Computed values

ErMo6S8 (space group R-3), (10-10) surface / DFT-r2SCAN / work function 5.1 eV
CaGa2S4 (space group Cccm) / DFT-r2SCAN / calculated band gap 3.0 eV; vs expt.: CaGa2S4 (orthorhombic, Fddd): band gap = 4.2 eV